First-principles data

thermal ALD of Rh on Rh(211) using Rh(acac)(CO)₂ and NH₃, doses: 10 Pa for 2 s then 100 Pa for 10 s, with 5 s purges, acac: acetylacetonate
functional: a mean-field microkinetic model on rev-vdW-DF2 (worse than guessing on published processes)
remark: this model missed its lab check; every site acts as a step edge in the model; the precursor already loosens a ligand as it lands; the model has no sink for the precursor's carbon, so any that stays limits growth; saturation is unsure, as dense layers rebuild the surface; no growth of Rh, with solid C favoured; that may be false, as this functional puts deposition too far uphill
net Rh growth per cycle (100 °C): 0.00 atoms/nm²
net Rh growth per cycle (200 °C): 0.00 atoms/nm²